formula & space group & system & method & result \\
\hline
BeCd2O3 & Cmc21 & Hg substituting for Cd, 1 in 16 & r²SCAN & substitution energy 1.9 eV \\
TiNbW2Al12 & Pmmm, No. 47 & - & optB88-vdW & density of states within about 0.4 eV of the Fermi level 0.353 states/eV per atom \\